DFT results

Mg$_7$Pd [C2/m, #12] by r²SCAN → calculated E$_{gap}$ 0.0 eV